DFT results

- Q³ α-cristobalite SiO2(101) surface (4.9 SiOH nm⁻²), band of the Si-O stretch of OH bonded to Si (mixed with the motion of the slab's own bonds; 3 modes per cell) at the reacting site after the step Ga-O-H* + HfCl4 → Ga-O-HfCl3* + HCl (earlier: GaMe3 binds at O-H and loses Me as CH4, then H2O replaces the grafted group's Me with OH, releasing CH4 (twice)), A_cell = 1.6 nm²: r2SCAN+rVV10 (remark: the product may have lower forms) avg. bond length (stretching bonds) 1.623 Å, axial component of the bond's Cartesian interatomic force constant 27.5 eV/Å², contribution of the assigned motion to the band 67 %